Simulation summary

PET-MAD-S 1.6 (machine-learned potential) predicts that Zr6MoTi2N3 in C2/m, #12 (-1% uniaxial strain along [010]) has a lowest Γ-point phonon frequency excluding acoustic modes (imaginary reported as negative) of 84.00 cm⁻¹.

rigid-ion Morse (force field) predicts that AlZnScO4 in R3m, #160 has a lowest Γ-point phonon frequency excluding acoustic modes (imaginary reported as negative) of 129.9 cm⁻¹.

SevenNet-l3i5 (machine-learned potential) predicts that LuK3Br6 in R3, #146 has a lowest Γ-point phonon frequency excluding acoustic modes (imaginary reported as negative) of 38.36 cm⁻¹.

PBEsol predicts that ordered InAs0.75Sb0.25 in R3m, #160 has a lowest Γ-point phonon frequency excluding acoustic modes (imaginary reported as negative) of 29.31 cm⁻¹.